First-principles data

compound, case, functional, remark, result
reaction Ru(MeCp)2* → Ru(MeCp)* + (MeCp)* on Ru(0001) precovered with 10.1 H per nm², 1.59 nm² cell, r2SCAN+rVV10//rev-vdW-DF2, the same calculation in rev-vdW-DF2 missed its lab check on clean surfaces' barriers; the search may have missed a lower arrangement of the layer; DFT didn't follow the whole path, activation barrier from the adsorbed reactant 1.49 eV; energy of the transition state relative to the gas-phase reactant 0.04 eV
"CH2CCHCCH* → CH2CCHCC* + H* step on the (001) face of Al/Cu-terminated η2-CuAl, indexed with b < c < a", -, optB88-vdW//rev-vdW-DF2, the same calculation in rev-vdW-DF2 missed its lab check, activation barrier from the adsorbed reactant 1.06 eV; energy of the transition state relative to the gas-phase reactant -2.19 eV
surface reaction cyclo[C(CHC)CH(O)CHCCH](a) → CHCCHCH(O)CCHC(a) on the Rh(100) facet, -, optB88-vdW//rev-vdW-DF2, the same calculation in rev-vdW-DF2 missed its lab check, activation barrier from the adsorbed reactant 0.78 eV
elementary step Al(CH3)2Cl* → Al(CH3)Cl* + CH3* on Al3Sc(111) (Al/Sc termination) precovered with 2.5 acetylacetonate per nm², "2.03 nm² cell, acac: acetylacetonate", r2SCAN+rVV10//rev-vdW-DF2, "the same calculation in rev-vdW-DF2 missed its lab check on clean surfaces' barriers; the barrier may be too high, as the path starts above the reactants' lowest state", activation barrier from the adsorbed reactant 1.22 eV; energy of the transition state relative to the gas-phase reactant -0.03 eV
the reaction SiClI3* → SiClI2* + I* on Co/Si-terminated CoSi2(110), -, rev-vdW-DF2, this method missed its lab check, activation barrier from the adsorbed reactant 0.07 eV; energy of the transition state relative to the gas-phase reactant -1.07 eV
dissociation step *CCHCC → *CHC + *C2 on the (100) facet of Ir, -, r2SCAN+rVV10//rev-vdW-DF2, the same calculation in rev-vdW-DF2 missed its lab check, activation barrier from the adsorbed reactant 1.50 eV
H loss from adsorbed BH3 to give BH2* and H* on Mo(110) after preadsorption of 2.3 C5H5 per nm², 1.75 nm² cell, RPBE//rev-vdW-DF2, "the barrier may be too high, as the path starts above the reactants' lowest state", activation barrier from the adsorbed reactant 0.51 eV; reverse activation barrier from the separately adsorbed products 0.55 eV
reaction AlH2(hfac)* → AlH(hfac)* + H* on Cu(111), hfac: hexafluoroacetylacetonate, RPBE//rev-vdW-DF2, a bond is so stretched that an adsorbate may be little more than its pieces; the saddle is mainly another motion than the bond's breaking; the top lies below the separated reactants or products, activation barrier from the adsorbed reactant -0.01 eV